{"compound": "Ta3Ni4(110)", "space_group": "I4/mmm, tetragonal", "method": "r²SCAN", "remark": "on (110), C next to Ta, H to Ni and Ta", "barrier to splitting adsorbed CH4 in r2SCAN [eV]": 0.65, "barrier to splitting gaseous CH4 in r2SCAN [eV]": 0.417, "transition-state energy for splitting CH4 in r2SCAN [eV]": 0.42}
{"compound": "Ca3YIn4", "space_group": "P4/mmm, tetragonal", "method": "r²SCAN", "formation energy [eV/atom]": -0.6}
{"compound": "NbZnAl2", "space_group": "P4/mmm", "system": "(111) surface", "method": "r²SCAN+rVV10", "work function [eV]": 4.6}
{"compound": "YAgS2(10-11)", "space_group": "R3m, rhombohedral", "method": "r²SCAN", "surface energy [J/m2]": 0.5}
{"compound": "Rh2MnGa", "space_group": "Fm-3m, cubic", "method": "r²SCAN", "density [g/cm³]": 10.03, "energy above competing phases [meV/atom]": -35, "states at Fermi level [per eV per atom]": 0.32}
{"compound": "Ca3Mo2O7(100)", "space_group": "Cc, monoclinic", "method": "r²SCAN+U", "adsorption energy of H on an anion [eV]": -0.24}
{"compound": "Pa2CCl2", "space_group": "R-3m, rhombohedral", "method": "r²SCAN+D4", "net magnetic moment [μB/atom]": 0.0}
{"compound": "Ba2Hf7O16", "space_group": "R-3, rhombohedral", "method": "HSE06", "net magnetic moment [μB/atom]": 0.0}
{"compound": "Ti2Se", "space_group": "Pnma", "system": "(011) surface", "method": "r²SCAN", "work function [eV]": 3.2}
{"compound": "ZnMoTeO6", "space_group": "P2_12_12, orthorhombic", "method": "r²SCAN", "electronic permittivity by r2SCAN": 4.51}
{"compound": "MgCd2S3", "space_group": "Cmc2_1, orthorhombic", "method": "G₀W₀@r²SCAN", "calculated band gap by G0W0 [eV]": 3.44}
{"compound": "LiSc2O3(131)", "space_group": "C2/m, monoclinic", "method": "r²SCAN", "adsorption energy of whole H2 in r2SCAN [eV]": -0.09}
{"compound": "Nb3SeI3Br4", "space_group": "P3m1, trigonal", "method": "DD-r²SCANH with spin-orbit coupling", "calculated band gap [eV]": 1.6}
{"compound": "ErFeIr(100)", "space_group": "Imma, orthorhombic", "method": "r²SCAN", "surface energy [J/m2]": 2.0}
{"compound": "BaNiTeO6(10-11)", "space_group": "P312, trigonal", "system": "no spin", "method": "r²SCAN", "remark": "may be polar", "surface energy [J/m2]": 1.1}
{"compound": "NiAs-type niobium(II) sulfide(10-11)", "method": "r²SCAN+rVV10", "remark": "perhaps lowered by a distortion", "surface energy [J/m2]": 1.3}
{"compound": "MgAgSb (magnesium silver antimonide)", "space_group": "I-4c2, tetragonal", "system": "(001) surface, slab: large", "method": "r²SCAN", "adsorption energy of H2O by r2SCAN [eV]": -0.99, "adsorption energy of NH3 by r2SCAN [eV]": -1.16, "adsorption energy of H2O less that of NH3 by r2SCAN [eV]": 0.171}
{"compound": "GaSn15O32", "space_group": "Fmmm, orthorhombic", "method": "B3LYP", "calculated band gap [eV]": 0.9}
{"compound": "NiAs-type ZrTe", "space_group": "P63/mmc", "method": "r²SCAN+rVV10", "density [g/cm³]": 7.62, "energy above competing phases [meV/atom]": 81, "cohesive energy [eV/atom]": 5.24, "states at Fermi level [per eV per atom]": 0.36}
{"compound": "LaB3O6 (lanthanum metaborate)", "space_group": "C2/c, monoclinic", "observed": "density = 4.219 g/cm³ (single crystal, calculated from X-ray cell)", "method": "HSE06", "calculated least direct gap [eV]": 7.34, "density [g/cm³]": 4.20, "energy above competing phases [meV/atom]": 8}
{"compound": "layered lithium niobite", "system": "Co_i defect", "method": "r²SCAN, against HSE06's band edges", "defect's donor level, below the conduction-band bottom [eV]": 0.74, "defect's acceptor level, above the valence-band top [eV]": 1.90, "defect's deepest level, from the nearer band edge [eV]": 0.74}
{"compound": "Y6Bi17WO36", "space_group": "P1", "method": "HSE06", "calculated least direct gap [eV]": 1.14}
{"compound": "β-SrCN2", "space_group": "R-3m", "method": "r²SCAN", "depth of the self-trapped hole's level [eV]": 1.14, "hole self-trapping energy [eV]": 0.33}
{"compound": "CaAcAl(0001)", "space_group": "P6_3/mmc, hexagonal", "method": "r²SCAN", "surface energy [J/m2]": 0.8}